First-principles data

The Va_O[0] defect (site 2 of 6) in Ta2NbVO10 (Amm2) (supercell of 28 atoms) was studied in PBEsol, where its computed gap between filled and empty levels equals 0.000 eV. A (110) slab of Mg2LaPd (Cmcm) (11.9 Å thick film) was studied in r2SCAN, where its surface energy equals 1.06 J/m². The S_P defect in a sheet of CrPO5 (substituted fraction x = 1/4) was studied in mBEEF, where its work function equals 6.56 eV. Within r2SCAN, the N_O defect in Li3SrNb4O12 (Im-3) (substituted fraction x = 1/24) is found to have a substitution energy of 3.27 eV.